Calculated properties

Task: estimate the B2GP-PLYP-D3(BJ)//ωB97X-D3(BJ) result for electron-attachment-induced ligand dissociation of gaseous Ru(CO)4(thf) into Ru(CO)4⁻ and THF (thf: tetrahydrofuran) (remark: not checked against measurements).
Answer: thermodynamic threshold (T = 0 K) -1.26 eV

Q: What does LAK on r²SCAN geometries give for an In atom (bonded to 6 O; to 5 O without the defect; 2.61 Å from the defect) at interstitial H (charge -1; as a hydroxyl; nearest metals In at 2.5 Å, In at 2.6 Å, In at 2.6 Å, In at 2.7 Å and In at 3.0 Å) in a-InZnO (In:Zn = 5:1) (remark: such values missed their lab check, which had only other elements; a learned potential made the glass; it may ionize in a larger cell; metals trap two of the electrons, and in HSE06 such forms are almost never as stable as charge +1; includes a lasting rearrangement of the glass)?
A: The QCC C_Q for In-115 is 230 MHz.

Q: What does CCSD(T)//ωB97X-D3(BJ) give for dissociative electron attachment to gas-phase PtOF yielding O⁻ and PtF (remark: not checked against measurements; a ground state's spin is unsure)?
A: The thermodynamic threshold (T = 0 K) is 2.96 eV.

Q: What does ωB97M-V//ωB97X-D3(BJ) give for the gas-phase dissociation Rh(dmae)⁻ → Rh⁻ + dmae (dmae: 2-dimethylaminoethoxo) (remark: not checked against measurements; a ground state's spin is unsure; an atom's spin-orbit lowering may be too small)?
A: The D(0 K) is 2.73 eV.